DFT results

[OFR2] niobium(IV) selenide in P6₃/mmc, palladium at the niobium position (site 2 of 2), substitution level 1/16 (remark: doubtful: it includes the strain energy of another functional's geometry): substitution energy = 2.06 eV